Task: estimate the MS-PBEl result for hexagonal Cu<sub>6</sub>Ge<sub>2</sub>S (space group P-62m, No. 189).
Answer: density of electronic states g(E) within roughly 0.2 eV on either side of the Fermi level 0.293 states/eV per atom